Bi2FeO6 (P42/mnm) | r2SCAN+U | minimum Fe–O interatomic distance 2.04 Å | minimum Bi–O interatomic distance 2.15 Å
Mg3Se2S (Cc), Li on Mg's site, site 4a at 0.02 0.42 0.01 | r2SCAN+rVV10 with HSE06 band edges (remark: further charges may be stable) | (0/-) CTL above the VBM 1.33 eV | (0/-) CTL below the CBM 2.52 eV
spinel zinc iron oxide (Fd-3m), V_O⁰ defect, in the oxygen-rich limit | r2SCAN+U | change in total magnetic moment 2 μB
Ca2B2O5 (P21/c), (10-3) surface, ending in O (out of CaBO4) over CaBO, CaBO3 (out of CaBO4) and CaBO4, from the bulk band edges | r2SCAN | IP 6.04 eV
La3CuGeS7 (P63), Sb_Ge defect | r2SCAN with HSE06 band edges | 300 K emission peak width (FWHM) for capture of a VBM hole by the 0 charge state 0.40 eV
(100) CaLaPtCu surface (Amm2), LaCu-terminated, with CaPt beneath and, on the other side, CaPt-terminated, with LaCu beneath | r2SCAN | avg. surface energy γs 0.96 J/m^2 | mean direction-averaged surface stress (tensile positive) 1.0 N/m
potassium tetrabromogallate (KGaBr4) (R3c), (11-20) surface, terminated by 2 Br, with Br beneath | r2SCAN+rVV10 | shift of the outer Br atoms toward the vacuum, relative to the slab midplane 0.14 Å
C6H6MnN4S2 (P21/c) | HSE06 | theoretical monolayer bandgap Eg 4.44 eV
Sr2.7Ba0.3V2O8 (R-3m), randomly substituted solid solution | r2SCAN (remark: The cell didn't keep the structure that is given, since the atoms of one kind of site moved 0.20 Å together, so its values are those of a distorted form) | E_f -3.12 eV atom⁻¹
α-tin(II) oxide, V_Sn–K_Sn center | HSE06 | complex binding energy for (K_Sn–V_Sn)³⁻ formed from K_Sn⁻ + V_Sn²⁻ (positive means attraction) -0.12 eV
hafnium(IV) oxide (HfO2), vacancy-assisted diffusion of substitutional N on O sites, monoclinic, q=+1 | HSE06 (remark: this method missed its lab check) | migration energy along the [1 -1 0] direction 2.40 eV
indium gallium zinc oxide (InGaZnO4) (P2/m), V_Zn–V_Zn center, ordered alloy structure | HSE06 (remark: v_Zn–v_Zn(-4) may not be converged; v_Zn–v_Zn can rearrange into a lower defect) | complex binding energy for (V_Zn–V_Zn)⁴⁻ formed from V_Zn²⁻ + V_Zn²⁻ (positive means attraction) -1.26 eV
(110) columbite-type magnesium metavanadate surface (Pbcn), O-terminated, with O and V beneath, from the bulk band edges | r2SCAN | conduction band minimum below the vacuum level 6.16 eV
CoP2 (P21/c), (100) surface, ending in P over Co, from the bulk band edges | HSE06 | IP 5.87 eV
Ba3ThSe5S2 (Imm2), As on S's site | r2SCAN+rVV10 with HSE06 band edges | ZPL position for electron capture by a center of charge 0 1.32 eV | structural relaxation energy after a defect of charge 0 captures an electron 0.46 eV | average phonon energy for electron capture in charge state 0 21 meV | Huang–Rhys factor S (lower bound, electron capture, q = 0) 22.5 | classical barrier for nonradiative electron capture in the 0 charge state 0.40 eV | vertical emission energy for radiative electron capture by the 0 state 0.86 eV
Sc5Si2Te (I4/mcm), (101) surface, ending in half a plane of Sc over Sc and Si | r2SCAN | surface energy 1.34 J/m^2